DFT results

[TASK] tetragonal Sr2NbO4 (I4/mmm), (100) face, 6.0 Å film: density of states N(E) averaged over approximately E_F ± 0.2 eV = 0.315 states/eV per atom
[HSE] NiCuC4N4, neutral C on the N site in a sheet, 20-atom cell (remark: doubtful): calculated widest band gap in the vicinity of the Fermi level = 1.373 eV
[LDA] Cu2ZnSiS4 (Pmn21), B substituting for Si, 1 in 4: calculated widest band gap in the vicinity of the Fermi level = 1.399 eV, calculated E_LUMO − E_HOMO = 0.000 eV [experiment: undoped Cu2ZnSiS4 (orthorhombic, wurtzite-derived, Pmn21): band gap = 3.25 eV]
[HSE] orthorhombic Ta8Pt (Fmmm): calculated energy gap = 0.00 eV
[HSE] monoclinic In7P5Sb2 (Cm), Fe atom occupying an In lattice site (site 6 of 7), 1 in 21 (remark: doubtful: the moment doesn't fit the electron count, so bands are partly filled on this k-mesh): calculated E_LUMO − E_HOMO = 0.000 eV, net magnetic moment of the simulation cell (spin only) = 3.493 Bohr magnetons, largest local magnetic moment (spin contribution) = 3.484 Bohr magnetons
[r²SCAN] Rh4Ag5 (I4/mmm): formation energy per atom = 0.28 eV per atom
[r2SCAN+SOC] orthorhombic La3Cu (Pnma), (100) face, 7.0 Å film: calculated energy gap = 0.00 eV
[HISS] trigonal Ru3CuAl2 (P-3m1): density of states N(E) averaged over approximately E_F ± 0.2 eV = 0.664 states/eV per atom
[optB88-vdW] orthorhombic Na2PdSe2 (Cmc21), Cl atom occupying a Se lattice site (site 2 of 2), 8.33% Cl: net magnetic moment of the simulation cell (spin only) = 0.947 Bohr magnetons, largest local magnetic moment (spin contribution) = 0.194 Bohr magnetons
[PET-MAD-S 1.6 (machine-learned potential)] monoclinic LiRhZn (Pm): volume = 13.0 Å³ per atom
[optB88-vdW] trigonal TaNb2CN2 (P3m1), neutral Nb on the Ta site (site 2 of 2), 48-atom cell: density of states N(E) averaged over approximately E_F ± 0.4 eV = 0.324 states/eV per atom
[r2SCAN+D4] orthorhombic Li4CuNBr2 (Immm), (100) face, 5.5 Å film: WF = 3.50 eV